Computed values

Q: What does r2SCAN+rVV10 give for monoclinic Cs2BH4 (space group P2_1/m)?
A: The volume per atom is 29.3 A^3/atom.